SiGe (110)–ErS interface; r2SCAN; specific interfacial energy 0.42 J/m^2
LaIr5 on InAlAs2(110); r2SCAN; specific interfacial energy -0.27 J/m^2
BAs (001)–RhGa interface; r2SCAN; specific interfacial energy 1.01 J/m^2
AlGaN2 (0001)–VSi2 interface; r2SCAN; specific interfacial energy 1.20 J/m^2
AuAl2 on InGaP2(001); r2SCAN; specific interfacial energy 0.71 J/m^2
4H-SiC (000-1)–TiSe interface; r2SCAN; specific interfacial energy 2.06 J/m^2
InGaP2 (110)–Ca interface; r2SCAN; specific interfacial energy -2.95 J/m^2
InGaAs2 (110)–TiB2 interface; r2SCAN; specific interfacial energy 2.37 J/m^2
Si (001)–ZrPt3 interface; r2SCAN; specific interfacial energy 0.01 J/m^2
Ta2Si on AlN(0001); r2SCAN; specific interfacial energy 2.43 J/m^2
Ge (110)–NiSi2 interface; r2SCAN; specific interfacial energy 0.71 J/m^2
O-terminated diamond (111)–YPd3 interface; r2SCAN; specific interfacial energy -3.35 J/m^2
AlGaSb2 (001)–Au interface; r2SCAN; specific interfacial energy -0.13 J/m^2
Ga2AsP (001)–W interface; r2SCAN; specific interfacial energy 1.95 J/m^2
MgEr on α-Ga2O3(11-20); r2SCAN; specific interfacial energy -7.16 J/m^2
GaN (000-1)–RhIn interface; r2SCAN; specific interfacial energy 1.55 J/m^2
ZnO (0001)–ScAg interface; r2SCAN; specific interfacial energy -4.91 J/m^2
HfW2 on GaN(0001); r2SCAN; specific interfacial energy -1.04 J/m^2
AlGaN2 (10-10)–LaRh3 interface; r2SCAN; specific interfacial energy 0.95 J/m^2
α-FeSi2 on AlGaN2(000-1); r2SCAN; specific interfacial energy 1.01 J/m^2
c-BN (110)–ScSi interface; r2SCAN; specific interfacial energy 2.53 J/m^2
diamond (111)–RhPb interface; r2SCAN; specific interfacial energy 3.81 J/m^2
TiRe on Ge(001); r2SCAN; specific interfacial energy 0.49 J/m^2
c-BN (001)–Nb3Rh interface; r2SCAN; specific interfacial energy 3.14 J/m^2